DFT results

formula  symmetry  theory  result
Pm6NiSi2S14  P3  r²SCAN  mean Bader basin volume (Pm) 18.0 Å³; mean Bader basin volume (Ni) 11.1 Å³; mean Bader basin volume (Si) 5.3 Å³; mean Bader basin volume (S) 26.6 Å³
C12H12Cl2N2O3  P-1, #2  r2SCAN+rVV10  mean Bader basin volume (C) 9.0 Å³; mean Bader basin volume (H) 6.0 Å³; mean Bader basin volume (O) 15.6 Å³; mean Bader basin volume (N) 11.4 Å³; mean Bader basin volume (Cl) 30.5 Å³